Calculated properties

(CH3)2NNH2 on the (0001) surface of ruthenium precovered with 2.9 CH2CHCH2 species per nm², surface cell area 1.02 nm² | rev-vdW-DF2 | shortest N-Ru distance (adsorbate N, surface Ru): 2.19 Å | intra-adsorbate C–N bond length: 1.47 Å | r(N–N) within the adsorbate: 1.47 Å